Q: What does DFT (r2SCAN) give for tungsten at the Σ5 [001](210) symmetrical tilt grain boundary in fcc rhodium (solute in place of Rh, solute density per area 6.19 nm⁻²)?
A: The smallest distance between an tungsten atom and any rhodium atom is 2.57 Å, the W solute Bader net charge is 1.15 e and the extra boundary-normal displacement of the grains compared with the clean boundary (positive = expansion) is 0.05 Å.

Q: What does r2SCAN+rVV10 give for Pt(MeCp)Me3 adsorbed on fluorinated β-Ga2O3(010), with 2.9 terminal F and 8.7 bridging F per nm² (coverage 0.73 per nm², intact) (remark: the surface is metastable, as it has a lower form; a bond of the surface opens)?
A: The slab deformation energy is 1.75 eV, the distortion energy of the adsorbate, E_dist,ads is 0.64 eV, the interaction energy (E_int) of the distorted fragments, adsorbate and surface is -3.88 eV and the nonlocal vdW term of the adsorption energy is -0.56 eV.

Task: estimate the r2SCAN+rVV10 result for the reaction O-H* + Hf(NMe2)4 → O-Hf(NMe2)3* + HNMe2 (Hf(NMe2)4 = tetrakis(dimethylamido)hafnium) at a full inhibitor layer of (dimethylamino)trimethylsilane (bound by SiMe3(NMe2) + H* → SiC3H9* + C2H7N; 2.7 per nm²), less one molecule per cell, on W native oxide, modeled as a-WO3 with 4.1 OH/nm² (lateral cell area: 1.46 nm²) (remark: not checked against measurements; may be too low, as electrons probably enter the slab's coarsely sampled conduction band; one patch of a glass that a learned potential made).
Answer: reaction energy from the separated reactants to the adsorbed products -0.46 eV and ΔE_rxn (separated reactants → separated products) -0.36 eV

Q: What does r2SCAN on r2SCAN+rVV10 geometries give for a Si atom (bonded to O and 3 C) of intact adsorbed SiMe3(OMe) on clean Ru(0001) surface (surface concentration Γ = 0.99 nm⁻²) (remark: the hole is probably overscreened in this small cell)?
A: The Q_Bader of Si (final state, incl. core-hole charge) is 2.20 e and the core-hole-induced increase in the adsorbate's Bader electron count (overestimates CT) is 0.39.

Q: What does DFT (r2SCAN) give for an In atom (bonded to 6 O; 3.68 Å from the defect) at an O vacancy holding one H (charge -1; as H on metal; the missing O was bonded to 1 In, 1 Ga and 2 Zn; nearest metals Zn at 2.1 Å, In at 2.3 Å, Zn at 2.3 Å, Ga at 2.5 Å and Ga at 3.4 Å) in amorphous 1:1:2 indium-gallium-zinc oxide (remark: not checked against measurements; a learned potential made the glass; metals trap two of the electrons, and in HSE06 such forms are almost never as stable as charge +1; includes a lasting rearrangement of the glass; without the cell's charged background, about 0.2 eV higher per unit of positive charge; with the core hole its sign may differ)?
A: The initial-state In 1s core-level shift (CLS) from the mean In binding energy in the defect-free film is -0.21 eV and the In 1s BE shift (initial state only, same atom, defective minus pristine) is 0.03 eV.

Q: What does HSE06 on r2SCAN geometries give for a Zn atom (neighbours O at 1.94, 2.03 and 2.07 Å; H at 1.72 and 1.77 Å; nearest metal Zn at 2.82 Å; 1.72 Å from the defect) at an O vacancy holding two H (charge +1; as two H on metals; the missing O was bonded to 4 In and 1 Zn; nearest metals Zn at 1.9 Å, In at 2.4 Å, In at 2.6 Å, In at 2.8 Å and In at 2.8 Å) in a-In-Zn-O (cation ratio In:Zn = 5:1) (remark: a learned potential made the glass; the structure isn't a minimum in HSE06; the isotropic part lacks core polarization; this form is never the stable one in HSE06)?
A: The ⁶⁷Zn isotropic hf coupling is -57.4 MHz, the principal ⁶⁷Zn HFCC (smallest in magnitude) is -44.3 MHz, the ⁶⁷Zn hyperfine principal value (intermediate in magnitude) is -58.7 MHz and the ⁶⁷Zn hyperfine principal value (largest in magnitude) is -69.3 MHz.

Task: estimate the r2SCAN ΔSCF result for an O atom (neighbours Ga at 1.82 Å (which has 4 O), In at 2.14 Å (5 O), In at 2.19 Å (5 O)) in a-In-Ga-O (cation ratio In:Ga = 3:1) (pristine, quenched model 3) (remark: not checked against measurements; a learned potential made the glass).
Answer: O 1s binding energy relative to the average for oxygen in the defect-free film 0.20 eV

Task: estimate the scalar-relativistic r2SCAN result for an isolated pair of neutral Ti and Ga atoms (lowest electronic state found, the interaction energy over the bare nuclei's repulsion) (remark: not checked against measurements; r2SCAN's free Ti atom has a configuration that isn't the lowest in CCSD(T)).
Answer: screening function φ(1.5 Å) 0.00167, screening function φ(1.6 Å) 0.00114, screening function φ(1.8 Å) 0.000419, screening function φ(2 Å) -4.16e-05 and screening function φ(2.2 Å) -0.000292

Q: What does BEEF-vdW on rescaled rev-vdW-DF2 geometries give for Ge substituting for one Si atom in the top layer of the Ni/Si-terminated NiSi(010) surface (cell edges b₀ < a₀ < c₀) (remark: the same calculation in rev-vdW-DF2 missed its lab check on pure metals)?
A: The Ge-for-Si substitution energy vs. solid germanium and silicon is -0.20 eV and the impurity segregation energy, E(this site) − E(same site type 5.0 Å deep) is -0.73 eV.

Q: What does LAK on r2SCAN geometries give for an In atom (bonded to 6 O; 3.69 Å from the defect) at interstitial H (charge -1; as H on metal; nearest metals Ga at 1.5 Å, In at 1.9 Å, In at 3.1 Å, Ga at 3.2 Å and Ga at 3.2 Å) in a-In-Ga-O (cation ratio In:Ga = 1:1) (remark: such values missed their lab check, which had only other elements; a learned potential made the glass; usually not the lowest form at this charge; the sign means little, as η is near 1)?
A: The indium-115 quadrupolar coupling C_Q is -200 MHz.

Task: estimate the ωB97X-D3(BJ) result for gaseous CF3SF5⁻ (doublet, anion of: trifluoromethylsulfur pentafluoride).
Answer: ZPE 0.723 eV

Q: What does HSE06 on r2SCAN geometries give for an In atom (bonded to 5 O; 3.32 Å from the defect) at interstitial H (charge -1; as H on metal; nearest metals Ga at 1.6 Å, In at 2.5 Å, Zn at 3.3 Å, Zn at 3.3 Å and In at 3.3 Å) in amorphous 2:2:1 indium-gallium-zinc oxide (remark: such values missed their lab check, which had only other elements; a learned potential made the glass; usually not the lowest form at this charge)?
A: The indium-115 quadrupolar coupling C_Q is 104 MHz.